Calculated properties

Compound & Method & Remark & n-SBH [eV] & p-SBH [eV] \\
\hline
Ag(110) on LaInO$_{3}$(100) & r2SCAN+rVV10 with HSE06 band edges & this method failed a lab check: a barrier's change between two metals on one substrate & 1.64 & 2.71 \\